Simulation summary

When the reaction N-TaCl4* + N2H4 → N-TaCl3(NHNH2)* + HCl (co-reactant's ligand exchange; following N-H* + TaCl5 → N-TaCl4* + HCl; the grafted Ta is bonded to one N of the surface; one surface proton has also moved) on β-Si3N4(0001) functionalized with 6.0 NH2 and 6.0 NH per square nanometer (1.50 nm² supercell) is calculated with r2SCAN+rVV10, the slab HOMO energy vs. vacuum before reaction is -5.93 eV and the vacuum-referenced LUMO level of the slab prior to the reaction is -3.45 eV.